Calculated properties

HfNbN2 (C2/m), R-3m order by DFT-r2SCAN (remark: doubtful) => E − E(Cm ordering) 0.105 meV per atom
SnGeSi6 (P1), P1 order with 56% unlike pairs by PET-OMat-S (machine-learned potential) => E − E(Cm ordering) 1.461 meV per atom
InGaAlAs3 (Pmn2_1) by revTPSS (remark: doubtful: it includes the strain energy of another functional's geometry) => E − E(Cm ordering) 7.304 meV per atom
GaAl2P3 (Cmc2_1), Cmc21 order with 56% unlike pairs by MS2 (remark: doubtful: it includes the strain energy of another functional's geometry) => E − E(Cm ordering) 0.238 meV per atom
ordered W0.375Mo0.625N (P-3m1) by PW91 (remark: doubtful: it includes the strain energy of another functional's geometry) => E − E(Cm ordering) 9.033 meV per atom
Zn4Te3S (Cc), P1 order with 42% unlike pairs by LAK (remark: doubtful: it includes the strain energy of another functional's geometry) => E − E(Cm ordering) -3.860 meV per atom
ordered In0.5Ga0.25Al0.25N (P1), P1 order with 56% unlike pairs by PBEsol+D3(BJ) (remark: doubtful: it includes the strain energy of another functional's geometry) => E − E(Cm ordering) 0.404 meV per atom
ordered W0.5Mo0.5N (Pnnm) by PET-MAD-S 1.6 (machine-learned potential) (remark: doubtful: the cells may differ in a second way, such as a distortion that only some of them made, so their differences needn't come from the stated change) => E − E(Cm ordering) 38.77 meV per atom